Simulation summary

willemite-II trisilicon tetranitride
functional: PET-OMat-S+D3(BJ) (machine-learned potential)
relative energy vs. the P63/m polymorph: 70.60 meV/atom